Crystal & Space group & System & Functional & Remark & Result & experiment \\
\hline
Y2Zn17 & R-3m, rhombohedral & under uniaxial strain of +2.4% in the [0001] direction & LDA & - & electronic DOS in a window of about ±0.4 eV centered on the Fermi energy 0.235 states/eV per atom & - \\
Mn2CuAgIn8 & P422, tetragonal & - & PW91 & - & electronic DOS in a window of about ±0.4 eV centered on the Fermi energy 0.483 states/eV per atom; highest spin magnetic moment among all atomic sites 3.578 μB & - \\
V2Mo2Ge3Si5 & Amm2, orthorhombic & - & r2SCAN & - & electronic DOS in a window of about ±0.4 eV centered on the Fermi energy 0.340 states/eV per atom & - \\
TiTa2WCo8 & P3m1, trigonal & - & PBEsol & - & electronic DOS in a window of about ±0.4 eV centered on the Fermi energy 1.444 states/eV per atom; spin polarization near the Fermi level -5.01 %; highest spin magnetic moment among all atomic sites 0.365 μB & - \\
PbSi5C3Ge3 & P3m1 & +2.25% uniaxial strain along [1-100] & WC & - & electronic DOS in a window of about ±0.4 eV centered on the Fermi energy 0.109 states/eV per atom & - \\
Ba3TaHf2O9 & P4/mmm & - & PBEsol & doubtful & electronic DOS in a window of about ±0.4 eV centered on the Fermi energy 0.148 states/eV per atom & - \\
TiV2NbO8 & Cmm2 & +3% shear strain between [001] and [100] & PBEsol & - & electronic DOS in a window of about ±0.4 eV centered on the Fermi energy 0.384 states/eV per atom; spin polarization near the Fermi level 88.14 %; highest spin magnetic moment among all atomic sites 1.422 μB & - \\
SnZnO2 & P4mm, tetragonal & - & rev-vdW-DF2 & - & electronic DOS in a window of about ±0.4 eV centered on the Fermi energy 0.118 states/eV per atom & - \\
NbZr3O8 & R-3m, rhombohedral & - & r2SCAN & doubtful & electronic DOS in a window of about ±0.4 eV centered on the Fermi energy 0.319 states/eV per atom & - \\
Sb2PI & P3m1, trigonal & at 6 GPa & LDA & - & electronic DOS in a window of about ±0.4 eV centered on the Fermi energy 0.387 states/eV per atom & - \\
Co2PtO4 & Imma, orthorhombic & - & PBE & not the ground state & electronic DOS in a window of about ±0.4 eV centered on the Fermi energy 0.663 states/eV per atom; spin polarization near the Fermi level -58.34 %; highest spin magnetic moment among all atomic sites 2.389 μB & - \\
Ti4ZrS2Se8 & P-3m1, trigonal & at 6 GPa & PBE+D3(BJ) & - & electronic DOS in a window of about ±0.4 eV centered on the Fermi energy 0.310 states/eV per atom & - \\
NbSiC2 & Pm, monoclinic & ε_biax = +3.6% in the (001) plane, all other strains zero & r2SCAN & - & electronic DOS in a window of about ±0.4 eV centered on the Fermi energy 0.317 states/eV per atom; E(ε) − E(0) 41.12 meV atom⁻¹; half-trace of the in-plane stress tensor (compression negative) 14.40 GPa & - \\
TaVSi4 & P2 & -1% biaxial strain in the (100) plane & r2SCAN & - & electronic DOS in a window of about ±0.4 eV centered on the Fermi energy 0.345 states/eV per atom & - \\
HfMo2N3 & P-3m1, trigonal & - & r2SCAN & - & electronic DOS in a window of about ±0.4 eV centered on the Fermi energy 0.349 states/eV per atom & - \\
PbSi2S & Cm, monoclinic & - & LDA & - & electronic DOS in a window of about ±0.4 eV centered on the Fermi energy 0.258 states/eV per atom; polycrystalline shear modulus in the Voigt-Reuss-Hill approximation 14.58 GPa; Young's modulus E in the Hill approximation 36.14 GPa & - \\
ZrTi2NbSi8 & Amm2, orthorhombic & - & PBE & - & electronic DOS in a window of about ±0.4 eV centered on the Fermi energy 0.353 states/eV per atom & - \\
Sn2Se3Te & P-3m1 & - & PBE+D3(BJ) & - & electronic DOS in a window of about ±0.4 eV centered on the Fermi energy 0.265 states/eV per atom & - \\
NbTi3O8 & C2/m, monoclinic & - & r2SCAN & doubtful & electronic DOS in a window of about ±0.4 eV centered on the Fermi energy 0.358 states/eV per atom & - \\
MgCo6Ge3Si3 & P-6m2, hexagonal & - & PBEsol & - & electronic DOS in a window of about ±0.4 eV centered on the Fermi energy 0.556 states/eV per atom & - \\
NiO & P4/nmm & - & rev-vdW-DF2 & - & electronic DOS in a window of about ±0.4 eV centered on the Fermi energy 0.948 states/eV per atom & - \\
PbMn3V4O12 & Im-3, cubic & in the unit cell of CaMn3V4O12 & PBE & - & electronic DOS in a window of about ±0.4 eV centered on the Fermi energy 0.421 states/eV per atom; spin polarization near the Fermi level 78.54 %; highest spin magnetic moment among all atomic sites 3.910 μB & - \\
Ga3Al2InSb6 & Cm, monoclinic & under uniaxial strain of -1.6% in the [100] direction & PBEsol & - & electronic DOS in a window of about ±0.4 eV centered on the Fermi energy 0.389 states/eV per atom & - \\
EuSrO2 & P4/mmm, tetragonal & - & r2SCAN & - & electronic DOS in a window of about ±0.4 eV centered on the Fermi energy 0.395 states/eV per atom; spin polarization near the Fermi level 82.71 %; highest spin magnetic moment among all atomic sites 6.684 μB & - \\
AlB2Sb3 & P-3m1, trigonal & - & LDA & - & electronic DOS in a window of about ±0.4 eV centered on the Fermi energy 0.365 states/eV per atom & - \\
cubic spinel CuRh2O4 & - & ε_biax = +1% in the (001) plane, all other strains zero & revPBE & doubtful & electronic DOS in a window of about ±0.4 eV centered on the Fermi energy 0.672 states/eV per atom & - \\
FeSn2 & Fmmm, orthorhombic & - & WC & - & electronic DOS in a window of about ±0.4 eV centered on the Fermi energy 0.526 states/eV per atom; highest spin magnetic moment among all atomic sites 1.659 μB & FeSn2 (tetragonal, I4/mcm): ordered moment 1.6 μB (for Fe, neutron diffraction) \\
CoSi2 & Cmce, orthorhombic & in the unit cell of CoGe2 & PBEsol & - & electronic DOS in a window of about ±0.4 eV centered on the Fermi energy 0.381 states/eV per atom & - \\
Hf2Ni3Si4 & Cmce & +3% biaxial strain in the (001) plane, other dimensions held & optB88-vdW & - & electronic DOS in a window of about ±0.4 eV centered on the Fermi energy 0.444 states/eV per atom; E(ε) − E(0) 27.03 meV atom⁻¹; half-trace of the in-plane stress tensor (compression negative) 9.686 GPa & - \\
WMoB4 & P-3m1, trigonal & - & PBEsol & - & electronic DOS in a window of about ±0.4 eV centered on the Fermi energy 0.285 states/eV per atom & - \\
TiTaAl2 & P3m1 & - & LDA & - & electronic DOS in a window of about ±0.4 eV centered on the Fermi energy 0.853 states/eV per atom & - \\
TaMo3S8 & Imm2, orthorhombic & +1.5% (010) biaxial strain & GFN1-xTB (tight binding) & doubtful: it relaxed to a cell whose proportions differ from the given one's by over 8% & electronic DOS in a window of about ±0.4 eV centered on the Fermi energy 0.351 states/eV per atom; E(ε) − E(0) 4.857 meV atom⁻¹; half-trace of the in-plane stress tensor (compression negative) 2.734 GPa & - \\